DFT results

RbAg2YCl6 (space group R-3), on the lattice of KAg2YCl6 by DFT-PBEsol -> calculated smallest direct gap 3.176 eV
YLu$_{2}$F$_{3}$Br$_{6}$ (space group C2/m, monoclinic), under uniaxial strain of -0.5% in the [001] direction by rVV10 -> calculated smallest direct gap 3.551 eV
Cu2HgGeS2Te2 (space group C2), -1% biaxial strain in the (010) plane by HISS -> calculated smallest direct gap 1.165 eV, energy relative to the unstrained cell 1.113 meV/atom, mean in-plane stress, positive in tension -0.752 GPa
ZnMoO4 (space group P21/c), -1% biaxial strain in the (001) plane by hybrid DFT (HSE06) -> calculated smallest direct gap 5.796 eV [measured: unstrained ZnMoO4 (wolframite, P2/c): band gap 3.22 eV]
LiGaC (space group F-43m) by revM06 -> calculated smallest direct gap 4.538 eV
MgGa$_{2}$Se$_{2}$Te$_{2}$ (space group C2, monoclinic), (100)-plane biaxial strain: +1% by BEEF-vdW -> calculated smallest direct gap 1.296 eV
strontium indate (space group Pnma, orthorhombic), +2.4% strain along the [001] axis, no transverse cell relaxation by MGGAC -> calculated smallest direct gap 2.869 eV [measured: unstrained SrIn2O4 (tunnel structure, Pnma): band gap 3.6 eV]
PbSi$_{4}$C$_{5}$ (space group R3m, rhombohedral) by hybrid DFT (HSE06) -> calculated smallest direct gap 1.992 eV
Sr$_{2}$Y$_{2}$NaAgSe$_{6}$ (space group Amm2, orthorhombic) by r2SCAN0 -> calculated smallest direct gap 3.490 eV
LiScC (space group F-43m, cubic) by DFT (LDA) -> calculated smallest direct gap 0.922 eV
Ba3MoO6 (space group C2/m), +2% biaxial strain in the (010) plane, other dimensions held by PBE0+SOC -> calculated smallest direct gap 4.362 eV
KGaSi (space group P6$_{3}$/mmc, hexagonal) by hybrid DFT (HSE06) -> calculated smallest direct gap 1.041 eV, hole mass (harmonic mean over directions) 0.179 m_e
B$_{2}$NP (space group P3m1, trigonal) by rSCAN -> calculated smallest direct gap 1.137 eV
magnesium selenide (space group R3m, rhombohedral), under uniaxial strain of +1% in the [1-100] direction by SCAN+rVV10 -> calculated smallest direct gap 3.291 eV [measured: unstrained MgSe (zinc blende, F-43m): band gap 4.05 eV (300 K)]
Li$_{2}$YInSeS$_{3}$ (space group Pm, monoclinic) by vdW-DF-cx -> calculated smallest direct gap 1.201 eV
Li$_{2}$AgAsS$_{4}$ (space group I-42m, tetragonal), +4.5% biaxial strain in (100), no Poisson relaxation by hybrid DFT (HSE06) -> calculated smallest direct gap 2.876 eV
In$_{3}$Al$_{2}$P$_{2}$Sb$_{3}$ (space group R3m, rhombohedral), +3% biaxial strain in (0001), no Poisson relaxation by PBEsol0 -> calculated smallest direct gap 0.851 eV, energy relative to the unstrained cell 22.20 meV/atom, mean in-plane stress, positive in tension 3.947 GPa
Sr$_{2}$CaBN$_{3}$ (space group P4/mmm, tetragonal) by vdW-DF3-opt2 -> calculated smallest direct gap 0.862 eV
RbLiMg$_{3}$O$_{4}$ (space group Cm, monoclinic), in the RbLiCd$_{3}$O$_{4}$ lattice by hybrid DFT (HSE06) -> calculated smallest direct gap 4.138 eV
KSr$_{2}$O$_{6}$I (space group R-3, rhombohedral), (11-20)-plane biaxial strain: +1.5% by DFT (LDA) (remark: doubtful: the cells may differ in a second way, such as a distortion that only some of them made, so their differences needn't come from the stated change) -> calculated smallest direct gap 2.399 eV
In$_{3}$Ga$_{2}$Al$_{2}$P$_{7}$ (space group I-4m2, tetragonal), in the In$_{3}$Ga$_{2}$Al$_{2}$As$_{7}$ lattice by DD-PBE0+SOC -> calculated smallest direct gap 1.203 eV
Al$_{3}$P$_{2}$N (space group P-4m2, tetragonal) by r2SCAN0 -> calculated smallest direct gap 3.569 eV
MgHg4SeTe4 (space group Imm2) by hybrid DFT (HSE06) -> calculated smallest direct gap 0.405 eV
yttrium indium oxide (space group Pnma, orthorhombic), shear strain of +1.5% between the [001] and [010] directions by r2SCAN+rVV10 -> calculated smallest direct gap 3.395 eV